Computed values

[rev-vdW-DF2] clean iridium (111) surface, ordered monolayer of the alcohol C4H10O (R-OH → RO* + ½ H2, R = butyl), 4.49 molecules/nm², 2 per cell (remark: not checked against measurements): work function Φ of the uncoated substrate = 5.79 eV
[BEEF-vdW on rev-vdW-DF2 geometries] clean copper (110) surface, ordered monolayer of the amine C8H19N (R-NH2 → RNH2*, R = octyl), 5.58 molecules/nm², 1 per cell (remark: not checked against measurements): work function Φ of the uncoated substrate = 4.64 eV